| Crystal | Symmetry | System | Functional | Largest lasting magnetic moment of any d shell in the paramagnetic regime [μB] | max. instantaneous d moment [μB] |
|---|---|---|---|---|---|
| Fe4PtNi | Cmmm | (001) plane strained biaxially by +1.6% | PBEsol+DMFT | 1.977 | 2.482 |